DFT results

formula  space group  theory  remark  result
SnHfSi2O8  P2/m  LDA  -  harmonic mean of the directional hole effective masses 1.458 m_0
YAlSi2O7  C2  PBEsol  doubtful  harmonic mean of the directional hole effective masses 2.546 m_0
Na2LiO3  Cm  PBEsol  doubtful  harmonic mean of the directional hole effective masses 5.902 m_0
Zn2HfTiO6  R3  PBEsol  -  harmonic mean of the directional hole effective masses 2.164 m_0; G_H 77.63 GPa; modulus of elasticity (Hill average) 206.0 GPa; C11 325.4 GPa; C12 165.6 GPa